the magnesium vanadium oxide Mg3V2O8 [Cmce] (temperature: 300, mass of: Mg, mass: 65.4) was studied in Boltzmann equation in r2SCAN, with Mg's mass set to 65.4, where its average lattice thermal conductivity at 300 K (BTE, r2SCAN) with the atomic mass of one element changed equals 7.30 W/mK, its phonon thermal conductivity κ_ph in the highest-κ direction at 300 K, from the Boltzmann equation with r2SCAN and a modified mass for one element equals 8.12 W/mK, its minimum over directions of the lattice thermal conductivity κ_l at 300 K from r2SCAN Boltzmann transport with mass substitution on one element equals 6.35 W/mK, its lattice thermal conductivity anisotropy κ_max/κ_min at 300 K with one element's mass changed (BTE, r2SCAN) equals 1.28, its κ_lat (avg., isotopically pure, 300 K, r2SCAN-BTE, mass of one element modified) equals 7.39 W/mK and its mean relative phonon linewidth at 300 K (BTE, r2SCAN, one element's mass changed) equals 1.90 %.
Within Boltzmann equation in r2SCAN, with Sc's mass set to 27, S4Sc2Zn thiospinel (temperature: 300, grain: 20, mass of: Sc, mass: 27.0) is found to have an average lattice thermal conductivity at 300 K (BTE, r2SCAN) with the atomic mass of one element changed of 9.57 W/mK, a phonon thermal conductivity κ_ph in the highest-κ direction at 300 K, from the Boltzmann equation with r2SCAN and a modified mass for one element of 9.57 W/mK, a minimum over directions of the lattice thermal conductivity κ_l at 300 K from r2SCAN Boltzmann transport with mass substitution on one element of 9.57 W/mK, a lattice thermal conductivity anisotropy κ_max/κ_min at 300 K with one element's mass changed (BTE, r2SCAN) of 1.00, a κ_lat (avg., isotopically pure, 300 K, r2SCAN-BTE, mass of one element modified) of 9.69 W/mK and a mean relative phonon linewidth at 300 K (BTE, r2SCAN, one element's mass changed) of 1.37 %.
Within Boltzmann equation in r2SCAN, with Cl's mass set to 79.9, Ca6ClI2N3 [P-3m1] (temperature: 300, grain: 20, mass of: Cl, mass: 79.9) is found to have an average lattice thermal conductivity at 300 K (BTE, r2SCAN) with the atomic mass of one element changed of 3.90 W/mK, a phonon thermal conductivity κ_ph in the highest-κ direction at 300 K, from the Boltzmann equation with r2SCAN and a modified mass for one element of 4.78 W/mK, a minimum over directions of the lattice thermal conductivity κ_l at 300 K from r2SCAN Boltzmann transport with mass substitution on one element of 2.14 W/mK, a lattice thermal conductivity anisotropy κ_max/κ_min at 300 K with one element's mass changed (BTE, r2SCAN) of 2.23, a κ_lat (avg., isotopically pure, 300 K, r2SCAN-BTE, mass of one element modified) of 3.93 W/mK and a mean relative phonon linewidth at 300 K (BTE, r2SCAN, one element's mass changed) of 3.11 %.
Within Boltzmann equation in r2SCAN, with Mg's mass set to 65.4, MgZn3Te4 [I-42m] (temperature: 300, mass of: Mg, mass: 65.4) is found to have an average lattice thermal conductivity at 300 K (BTE, r2SCAN) with the atomic mass of one element changed of 11.74 W/mK, a phonon thermal conductivity κ_ph in the highest-κ direction at 300 K, from the Boltzmann equation with r2SCAN and a modified mass for one element of 11.91 W/mK, a minimum over directions of the lattice thermal conductivity κ_l at 300 K from r2SCAN Boltzmann transport with mass substitution on one element of 11.41 W/mK, a lattice thermal conductivity anisotropy κ_max/κ_min at 300 K with one element's mass changed (BTE, r2SCAN) of 1.04, a κ_lat (avg., isotopically pure, 300 K, r2SCAN-BTE, mass of one element modified) of 12.05 W/mK and a mean relative phonon linewidth at 300 K (BTE, r2SCAN, one element's mass changed) of 1.00 %.
P4SiSr4 [P-43n] (temperature: 300, mass of: Sr, mass: 137.3) was studied in Boltzmann equation in r2SCAN+rVV10, with Sr's mass set to 137.3, where its average lattice thermal conductivity at 300 K (BTE, r2SCAN) with the atomic mass of one element changed equals 4.43 W/mK, its phonon thermal conductivity κ_ph in the highest-κ direction at 300 K, from the Boltzmann equation with r2SCAN and a modified mass for one element equals 4.43 W/mK, its minimum over directions of the lattice thermal conductivity κ_l at 300 K from r2SCAN Boltzmann transport with mass substitution on one element equals 4.43 W/mK, its lattice thermal conductivity anisotropy κ_max/κ_min at 300 K with one element's mass changed (BTE, r2SCAN) equals 1.00, its κ_lat (avg., isotopically pure, 300 K, r2SCAN-BTE, mass of one element modified) equals 4.44 W/mK and its mean relative phonon linewidth at 300 K (BTE, r2SCAN, one element's mass changed) equals 2.11 %.
AgInSiTe4 [I-4] (temperature: 300, mass of: Ag, mass: 63.5) was studied in Boltzmann equation in r2SCAN+rVV10, with Ag's mass set to 63.5, where its average lattice thermal conductivity at 300 K (BTE, r2SCAN) with the atomic mass of one element changed equals 2.14 W/mK, its phonon thermal conductivity κ_ph in the highest-κ direction at 300 K, from the Boltzmann equation with r2SCAN and a modified mass for one element equals 2.65 W/mK, its minimum over directions of the lattice thermal conductivity κ_l at 300 K from r2SCAN Boltzmann transport with mass substitution on one element equals 1.88 W/mK, its lattice thermal conductivity anisotropy κ_max/κ_min at 300 K with one element's mass changed (BTE, r2SCAN) equals 1.40, its κ_lat (avg., isotopically pure, 300 K, r2SCAN-BTE, mass of one element modified) equals 2.16 W/mK and its mean relative phonon linewidth at 300 K (BTE, r2SCAN, one element's mass changed) equals 1.74 %.
Within Boltzmann equation in r2SCAN, with Cu's mass set to 16, sulvanite Cu3NbS4 [P-43m] (temperature: 300, mass of: Cu, mass: 16.0) is found to have an average lattice thermal conductivity at 300 K (BTE, r2SCAN) with the atomic mass of one element changed of 7.98 W/mK, a phonon thermal conductivity κ_ph in the highest-κ direction at 300 K, from the Boltzmann equation with r2SCAN and a modified mass for one element of 7.98 W/mK, a minimum over directions of the lattice thermal conductivity κ_l at 300 K from r2SCAN Boltzmann transport with mass substitution on one element of 7.98 W/mK, a lattice thermal conductivity anisotropy κ_max/κ_min at 300 K with one element's mass changed (BTE, r2SCAN) of 1.00, a κ_lat (avg., isotopically pure, 300 K, r2SCAN-BTE, mass of one element modified) of 8.01 W/mK and a mean relative phonon linewidth at 300 K (BTE, r2SCAN, one element's mass changed) of 2.55 %.
the nickel platinum fluoride NiPtF6 [R-3] (temperature: 300, mass of: Pt, mass: 72.6) was studied in Boltzmann equation in r2SCAN, with Pt's mass set to 72.6 (remark: without scattering by spins), where its average lattice thermal conductivity at 300 K (BTE, r2SCAN) with the atomic mass of one element changed equals 12.59 W/mK, its phonon thermal conductivity κ_ph in the highest-κ direction at 300 K, from the Boltzmann equation with r2SCAN and a modified mass for one element equals 16.64 W/mK, its minimum over directions of the lattice thermal conductivity κ_l at 300 K from r2SCAN Boltzmann transport with mass substitution on one element equals 10.56 W/mK, its lattice thermal conductivity anisotropy κ_max/κ_min at 300 K with one element's mass changed (BTE, r2SCAN) equals 1.58, its κ_lat (avg., isotopically pure, 300 K, r2SCAN-BTE, mass of one element modified) equals 12.64 W/mK and its r2SCAN phonon thermal conductivity in the a direction at 300 K from Boltzmann transport theory with one element's mass artificially altered equals 10.56 W/mK.
chalcopyrite As2BeSi [I-42d] (temperature: 300, mass of: Si, mass: 72.6) was studied in Boltzmann equation in r2SCAN, with Si's mass set to 72.6, where its average lattice thermal conductivity at 300 K (BTE, r2SCAN) with the atomic mass of one element changed equals 58.64 W/mK, its phonon thermal conductivity κ_ph in the highest-κ direction at 300 K, from the Boltzmann equation with r2SCAN and a modified mass for one element equals 59.18 W/mK, its minimum over directions of the lattice thermal conductivity κ_l at 300 K from r2SCAN Boltzmann transport with mass substitution on one element equals 57.57 W/mK, its lattice thermal conductivity anisotropy κ_max/κ_min at 300 K with one element's mass changed (BTE, r2SCAN) equals 1.03, its κ_lat (avg., isotopically pure, 300 K, r2SCAN-BTE, mass of one element modified) equals 59.87 W/mK and its mean relative phonon linewidth at 300 K (BTE, r2SCAN, one element's mass changed) equals 0.25 %.
Within Boltzmann equation in r2SCAN+rVV10, with Zn's mass set to 112.4, the magnesium zinc telluride MgZnTe2 [P-4m2] (temperature: 300, mass of: Zn, mass: 112.4) is found to have an average lattice thermal conductivity at 300 K (BTE, r2SCAN) with the atomic mass of one element changed of 8.09 W/mK, a phonon thermal conductivity κ_ph in the highest-κ direction at 300 K, from the Boltzmann equation with r2SCAN and a modified mass for one element of 8.64 W/mK, a minimum over directions of the lattice thermal conductivity κ_l at 300 K from r2SCAN Boltzmann transport with mass substitution on one element of 7.00 W/mK, a lattice thermal conductivity anisotropy κ_max/κ_min at 300 K with one element's mass changed (BTE, r2SCAN) of 1.23, a κ_lat (avg., isotopically pure, 300 K, r2SCAN-BTE, mass of one element modified) of 8.47 W/mK and a mean relative phonon linewidth at 300 K (BTE, r2SCAN, one element's mass changed) of 0.90 %.
the magnesium aluminum sulfide Mg2Al2S5 [P-3m1] (temperature: 300, mass of: Mg, mass: 87.6) was studied in Boltzmann equation in r2SCAN+rVV10, with Mg's mass set to 87.6, where its average lattice thermal conductivity at 300 K (BTE, r2SCAN) with the atomic mass of one element changed equals 7.68 W/mK, its phonon thermal conductivity κ_ph in the highest-κ direction at 300 K, from the Boltzmann equation with r2SCAN and a modified mass for one element equals 10.86 W/mK, its minimum over directions of the lattice thermal conductivity κ_l at 300 K from r2SCAN Boltzmann transport with mass substitution on one element equals 1.33 W/mK, its lattice thermal conductivity anisotropy κ_max/κ_min at 300 K with one element's mass changed (BTE, r2SCAN) equals 8.19, its κ_lat (avg., isotopically pure, 300 K, r2SCAN-BTE, mass of one element modified) equals 7.83 W/mK and its mean relative phonon linewidth at 300 K (BTE, r2SCAN, one element's mass changed) equals 1.74 %.
Within Boltzmann equation in r2SCAN, with Ag's mass set to 6.9, AgAlTe2 [I-42d] (temperature: 300, grain: 20, mass of: Ag, mass: 6.9) is found to have an average lattice thermal conductivity at 300 K (BTE, r2SCAN) with the atomic mass of one element changed of 4.20 W/mK, a phonon thermal conductivity κ_ph in the highest-κ direction at 300 K, from the Boltzmann equation with r2SCAN and a modified mass for one element of 4.30 W/mK, a minimum over directions of the lattice thermal conductivity κ_l at 300 K from r2SCAN Boltzmann transport with mass substitution on one element of 4.00 W/mK, a lattice thermal conductivity anisotropy κ_max/κ_min at 300 K with one element's mass changed (BTE, r2SCAN) of 1.08, a κ_lat (avg., isotopically pure, 300 K, r2SCAN-BTE, mass of one element modified) of 4.28 W/mK and a mean relative phonon linewidth at 300 K (BTE, r2SCAN, one element's mass changed) of 3.26 %.